{"formula": "amorphous Ga-Zn oxide (Ga:Zn = 1:5)", "case": "Zn atom (bonded to 4 O; 3.80 Å from the defect) at interstitial H (charge -1; as a hydroxyl; nearest metals Zn at 2.4 Å, Zn at 2.4 Å, Zn at 2.4 Å, Ga at 2.9 Å and Zn at 2.9 Å)", "xc": "DFT (r2SCAN)", "remark": "not checked against measurements; a learned potential made the glass; metals trap two of the electrons, and in HSE06 such forms are almost never as stable as charge +1; without the cell's charged background, about 0.2 eV higher per unit of positive charge; with the core hole its sign may differ", "Zn 1s binding energy shift without final-state effects, relative to the Zn average in the defect-free film [eV]": 0.16, "Zn 1s binding energy shift without final-state effects, relative to the same atom in the absence of the defect [eV]": 0.11}